Computed values

Q: What does vdW-DF-cx give for Bi<sub>Sn</sub> (site 1 of 3) in monoclinic ordered Sn<sub>0.375</sub>Si<sub>0.125</sub>Ge<sub>0.5</sub> in Cm (sublattice concentration 1/12) (remark: doubtful: it includes the strain energy of another functional's geometry)?
A: The energy of substitution is 0.63 eV.